DFT results

With optB88-vdW//rev-vdW-DF2, we obtain for the reaction Ru(MeCp)* + O* → Ru* + cyclo[C(CH3)(O)CHCHCHCH]* on Ru(0001) (remark: the same calculation in rev-vdW-DF2 missed its lab check; only an estimate, as no saddle converged) a transition-state energy relative to the separately adsorbed reactants of 1.76 eV.
With RPBE//rev-vdW-DF2, we obtain for the reaction Rh(Me-amd)* + O* → Rh* + CH3NC(CH3)(O)NCH3* on Rh(111) (Me-amd: N,N'-dimethylacetamidinate) (remark: the saddle is only one stage's, and another may be higher; the barrier may be too low, as DFT didn't follow the whole path; DFT didn't follow the whole path; the top lies below the separated reactants or products) a transition-state energy relative to the separately adsorbed reactants of 1.01 eV.
With optB88-vdW//rev-vdW-DF2, we obtain for CH3C(C)CH3* + O* -> CH3C(C)CH2* + OH* on Mo (110) (remark: the same calculation in rev-vdW-DF2 missed its lab check) a transition-state energy relative to the separately adsorbed reactants of 1.28 eV.
Calculations on HCOOH* + F* -> HCOO* + HF* on Ir (211) with RPBE//rev-vdW-DF2 (remark: a lower minimum lies just before the saddle; the saddle is mainly another motion than the bond's breaking) yield a transition-state energy relative to the separately adsorbed reactants of 0.12 eV.